First-principles data

## amorphous Zr0.51Ti0.39Hf0.1Ox
r2SCAN+rVV10 results
remark: a learned potential made the glass
⟨Z*⟩ of Hf: 5.14 e
⟨Z*⟩ of O: -2.59 e
⟨Z*⟩ of Ti: 4.97 e
⟨Z*⟩ of Zr: 5.36 e